Simulation summary

With PBEsol ΔSCF on HSE06 geometries, we obtain for an O atom (bonded to 3 Al at 1.83 to 1.85 Å; 2.3 Å from the defect's centre; 2.7 Å into the amorphous Al2O3 from the interface) at an O vacancy (charge 0; 2.8 Å into the amorphous Al2O3 from the interface) in a stack of Al2O3 on (001)-oriented Si (remark: atoms' shifts narrowly missed their lab check; one small model of the interface) an O 1s binding energy shift relative to the average inside the defect-free amorphous Al2O3 of -0.21 eV, an initial-state O 1s CLS vs. the mean line of the defect-free a-Al2O3 interior of 0.29 eV and an O 1s binding energy shift arising from final-state effects, relative to the average line inside the amorphous Al2O3 in the absence of the defect of -0.50 eV.

With HSE06 ΔSCF on r2SCAN+rVV10 geometries, we obtain for a V atom (in C6H14O3V; bonded to 3 O, and to 2 O of the surface) of the adsorbed product of the step O-H* + VO(OiPr)3 → O-VO(OiPr)2* + iPrOH on monoclinic HfO2(-111) hydroxylated to 2.3 bridged and 2.3 terminal OH groups/nm² (surface coverage 0.76 nm⁻²) (remark: not checked against measurements; the product may have lower forms; less sure, as electrons probably drifted into a level that the hole pulls down; less sure for a transition metal in a compound) a core-level V 2p3/2 binding-energy shift (relative to V bonded to 4 O in gaseous VO(OiPr)3) of -0.26 eV.

With DFT-r2SCAN, we obtain for carbon at the oxygen position in hexagonal lanthanum sesquioxide (net magnetization 1 μB (q = -1), 0 μB (q = -2)) (remark: such values missed their lab check) a 0 K emission peak width (FWHM) for capture of a CBM electron by the -1 charge state of 0.40 eV.

With DFT-PBEsol, we obtain for the band of the bend of SiH bonded to three Si (8 modes per cell) at the reacting site after the step Si-H* + Hf(MeCp)2Me(OMe) → Si-Hf(MeCp)2(OMe)* + CH4 on H-saturated Si(100)-2×1 (two H per dimer, one on each Si) (computational cell 1.2 nm² in area) (remark: not checked against measurements; the product may have lower forms; rough, from few k-points) an IR band intensity per simulation cell (sum over both field directions parallel to the surface) of 2200 km/mol.

With DFT-r2SCAN, we obtain for oxygen at the phosphorus position neighboring magnesium at the indium position in zinc-blende indium monophosphide (F-43m, #216) (charge 0, C3v symmetry, atom: the defect's O, with 1 Mg and 3 In as neighbours) an ω_E (stiffest axis, all other atoms clamped) of 329 cm⁻¹, an Einstein wavenumber along the intermediate principal axis (all other atoms fixed) of 268 cm⁻¹ and a lowest principal Einstein frequency of the atom with the rest of the lattice held fixed of 264 cm⁻¹.

Calculations on a Zn atom (bonded to 4 O at 1.89 to 2.08 Å) in amorphous Ga-Zn oxide (Ga:Zn = 1:5) (defect-free, quenched sample 6) with LAK on r2SCAN geometries (remark: such values missed their lab check; a learned potential made the glass) yield a zinc-67 quadrupolar coupling C_Q of -26.8 MHz.

Calculations on chromium at the nickel position in nickel monoaluminide (Pm-3m, #221) with DFT-r2SCAN (remark: not checked against measurements) yield a defect formation energy of dissolved Cr, chemical potentials fixed by bulk Cr and bulk Ni of 1.56 eV.

With LAK on r2SCAN geometries, we obtain for an O atom (bonded to 3 In at 2.05 to 2.08 Å) in In2O3 in the amorphous phase (quenched, defect-free, sample ID 7) (remark: such values missed their lab check; a learned potential made the glass) a ¹⁷O quadrupole coupling C_Q (eQV_zz/h) of 5.37 MHz.